- CaAgAs (space group P-6m2): SCAN+rVV10 E_f -0.8 eV atom⁻¹
- PtBa2KO6 (space group #123): SevenNet-0 (machine-learned potential) E_f -1.2 eV atom⁻¹
- VSn2SSe5 (space group #156): r2SCAN+D3(BJ) E_f -0.5 eV atom⁻¹
- PdLaAs (space group #187): PET-MAD-S 1.6 (machine-learned potential) E_f -1.4 eV atom⁻¹